First-principles data

| formula | symmetry | system | functional | remark | surface energy [J/m²] |
|---|---|---|---|---|---|
| CaInClBr2 | Cmcm | (100) surface, 8.5 Å film | LDA | doubtful: it includes the strain energy of another functional's geometry | 0.4 |
| (11-20)-oriented Nb3TiC2Ge2 surface | P3m1, No. 156 | 4.7 Å film | HSE06 | doubtful: it includes the strain energy of another functional's geometry | 2.4 |
| Ta4WMo | P4/mmm | (110) surface, 4.5 Å film | PET-MAD-S 1.6 (machine-learned potential) | - | 2.8 |
| (100)-oriented CdHgOSe surface | Pca21, No. 29 | 10.0 Å film | MACE-MPA-0 (machine-learned potential) | - | 0.3 |
| (110)-oriented Sc2RhZn surface | P4/mmm, No. 123 | 4.6 Å film | PET-OMat-S (machine-learned potential) | - | 1.2 |
| Co2PtNi3Al6 | P2/m | (100) surface, 12.2 Å film | PBEsol | - | 1.9 |
| (010)-oriented MnAlSi surface | Pnma, No. 62 | 7.6 Å film | PET-OMat-S (machine-learned potential) | - | 2.3 |
| InSnBi | I4mm | (100) surface, 7.2 Å film | r2SCAN | - | 0.2 |
| (100)-oriented NaHgPS4 surface | I-4, No. 82 | 12.7 Å film | r2SCAN | doubtful: the cells may differ in a second way, such as a distortion that only some of them made, so their differences needn't come from the stated change | 0.1 |
| (100)-oriented RbMoPO5Cl surface | P4/nmm, No. 129 | 6.5 Å film | PBEsol | - | 0.2 |
| (110)-oriented HfNbTi3C5 surface | I4mm, No. 107 | 8.8 Å film | HSE12s | doubtful: it includes the strain energy of another functional's geometry | 1.7 |
| (100)-oriented YRhBi2 surface | P4/nmm, No. 129 | 9.0 Å film | LDA | doubtful: it includes the strain energy of another functional's geometry | 0.9 |
| YScPd2Ga2 | P-3m1 | (11-20) surface, 8.8 Å film | MS1 | doubtful: it includes the strain energy of another functional's geometry | 1.6 |
| (100)-oriented SrGaSb surface | Pnma, No. 62 | 12.1 Å film | PET-OMAD-S (machine-learned potential) | - | 0.8 |
| (100)-oriented AgCu surface | P4/nmm, No. 129 | 4.3 Å film | HSE06 | doubtful: it includes the strain energy of another functional's geometry | 1.1 |
| (100)-oriented PdAg2F5 surface | C2/c, No. 15 | 10.0 Å film | PBEsol | doubtful | 0.2 |
| (0001)-oriented Co2GaGe2 surface | P-3m1, No. 164 | 9.4 Å film | LDA | - | 1.4 |
| (10-10)-oriented La3Pt2CuIn3 surface | P-62m, No. 189 | 6.7 Å film | r2SCAN+SOC | doubtful: it includes the strain energy of another functional's geometry | 1.2 |
| (100)-oriented HgS surface | P42/mnm, No. 136 | 14.3 Å film | r2SCAN | - | 0.1 |
| (100)-oriented ScSbTe surface | I4/mmm, No. 139 | 6.2 Å film | WC | doubtful: it includes the strain energy of another functional's geometry | 0.9 |
| ScCr6Ge6 | P6/mmm | (10-11) surface, 11.5 Å film | HSE06 | doubtful: it includes the strain energy of another functional's geometry | 2.0 |
| Sr3SSe2 | P-3m1 | (11-20) surface, 8.7 Å film | r2SCAN | - | 0.8 |
| In2Al3P5 | C2 | (100) surface, 4.4 Å film | PBEsol+D3(BJ) | doubtful: it includes the strain energy of another functional's geometry | 1.6 |
| (311)-oriented L12-ordered CrPt3 surface | - | 7.0 Å film | HISS | doubtful: it includes the strain energy of another functional's geometry | 1.9 |